Calculated properties

Within GGA-PBE, the palladium nickel antimonide Pd<sub>14</sub>Ni<sub>6</sub>Sb<sub>7</sub> in R-3 is found to have a magnetic moment per atom of 0.00 Bohr magnetons per atom.

Within HSE12s, the manganese vanadium selenide MnVSe<sub>3</sub> in P2<sub>1</sub>/m (under biaxial strain of +0.75% in the (001) plane) is found to have a magnetic moment per atom of 0.00 Bohr magnetons per atom.

elpasolite Cs<sub>2</sub>NaTbCl<sub>6</sub> was studied in GGA-PBEsol, where its magnetic moment per atom equals 0.60 Bohr magnetons per atom.

the Mn-Cd compound MnCd<sub>2</sub> in P4/mmm (with the lattice vectors of MnAl<sub>2</sub>) was studied in GGA-PBEsol, where its magnetic moment per atom equals 0.74 Bohr magnetons per atom.

Ti2CrIr2CuGa2 in P-4m2 (+1.5% uniaxial strain along [100]) was studied in r²SCAN, where its magnetic moment per atom equals 0.22 Bohr magnetons per atom.

Within GGA-PBEsol, the Co-Ag-Cu compound Co<sub>2</sub>Ag<sub>2</sub>Cu<sub>3</sub> in I4mm is found to have a magnetic moment per atom of 0.47 Bohr magnetons per atom.

the hafnium titanium chromium nitride HfTi<sub>2</sub>Cr<sub>2</sub>N<sub>5</sub> in R3m ((10-10) plane strained biaxially by -3.6%, remaining dimensions unchanged) was studied in GGA-PBEsol, where its magnetic moment per atom equals 0.36 Bohr magnetons per atom.

Within GGA-PBEsol, the Fe-Pt compound Fe<sub>5</sub>Pt<sub>3</sub> in I-4m2 is found to have a magnetic moment per atom of 1.84 Bohr magnetons per atom.

MoPt2Te6 in C2/m was studied in LDA, where its magnetic moment per atom equals 0.21 Bohr magnetons per atom.

H2V2O5 in C2/m (-2.4% biaxial strain in the (001) plane) was studied in r²SCAN, where its magnetic moment per atom equals 0.22 Bohr magnetons per atom.

the Co-Pd compound Co<sub>5</sub>Pd in P-3m1 was studied in WC, where its magnetic moment per atom equals 1.48 Bohr magnetons per atom.

Within r²SCAN, Fe in Fm-3m ([001]–[110] shear strain: +3.6%) is found to have a magnetic moment per atom of 2.54 Bohr magnetons per atom. When unstrained Fe (Im-3m) is measured, the saturation moment per atom is 2.219 μB (0 K).

Within r²SCAN, the V-Pd-Au compound VPd<sub>4</sub>Au<sub>3</sub> in Fmmm (under biaxial strain of -2% in the (001) plane) is found to have a magnetic moment per atom of 0.00 Bohr magnetons per atom.

ErPdAs2 in P4/nmm (on the lattice of UPdAs2) was studied in GGA-PBEsol, where its magnetic moment per atom equals 0.63 Bohr magnetons per atom.

the Mn-Au-In compound MnAu<sub>2</sub>In in Pmmm was studied in WC, where its magnetic moment per atom equals 0.00 Bohr magnetons per atom.

the U-Cu-Bi compound U<sub>2</sub>Cu<sub>4</sub>Bi<sub>5</sub> in I4/mmm was studied in PBEsol+D3(BJ) (remark: not the ground state), where its magnetic moment per atom equals 0.39 Bohr magnetons per atom.

Within AM05, the cobalt nickel antimonide CoNi<sub>6</sub>Sb in P4/mmm is found to have a magnetic moment per atom of 0.52 Bohr magnetons per atom.

Within GGA-PBEsol, the Rh-Co-Ni compound Rh<sub>3</sub>Co<sub>4</sub>Ni in Pm is found to have a magnetic moment per atom of 1.15 Bohr magnetons per atom.

Within GGA-PBEsol, the terbium zirconium arsenide Tb<sub>3</sub>ZrAs<sub>4</sub> in Cmmm is found to have a magnetic moment per atom of 2.20 Bohr magnetons per atom.

Within WC, the Nb-Fe-Rh compound NbFe<sub>4</sub>Rh in F-43m (FM configuration) is found to have a magnetic moment per atom of 1.25 Bohr magnetons per atom.

Ce1 F1 S1 in P4/nmm (under biaxial strain of -0.75% in the (001) plane) was studied in HSE, where its magnetic moment per atom equals 0.33 Bohr magnetons per atom.

Within r²SCAN, the Mn-Mo-Pt-Ni compound Mn<sub>2</sub>Mo<sub>3</sub>Pt<sub>2</sub>Ni<sub>3</sub> in P4/mmm (under biaxial strain of +2% in the (110) plane) (remark: doubtful: the cells may be in different spin or electronic states, so their differences needn't come from the stated change) is found to have a magnetic moment per atom of 0.80 Bohr magnetons per atom.

Within HSE, the iron zirconium fluoride FeZrF<sub>6</sub> in P4/mmm (P4/mmm ordered phase, 67% dissimilar pairs) is found to have a magnetic moment per atom of 0.50 Bohr magnetons per atom.

Within GGA-PBEsol, the manganese aluminum germanide MnAlGe in Pmmn (FM configuration) is found to have a magnetic moment per atom of 0.57 Bohr magnetons per atom. In experiments on MnAlGe (Cu2Sb type, P4/nmm), the saturation moment per atom is 0.567 μB (spontaneous moment).